Simulation summary

crystal & case & functional & In(central)–P(leaving) Wiberg index & IAO-derived charge of the indium center [e] & leaving P atom charge (IAO) [e] \\
\hline
the intermediate in the aqueous cleavage of the In-P bond of InCl2(H2O)-PH2 (a cluster model of InP) by acid hydrolysis with H3O⁺ & 3 further explicit waters, etchant at 1 mol/L, hydrolysis; at this point: with the bond whole and no new group other than water on the metal & ωB97M-V/SMD//B3LYP-D4 & 0.52 & 1.23 & 0.23 \\
the fourth transition state in the aqueous cleavage of the In-P bond of In(OH)2(H2O)-PH2 (a cluster model of InP) by acetic acid & 3 further explicit waters, etchant at 1 mol/L, a path on which the metal first binds the new group; at this point: In-P breaks & ωB97M-V/SMD//B3LYP-D4 & 0.09 & 1.56 & 0.07 \\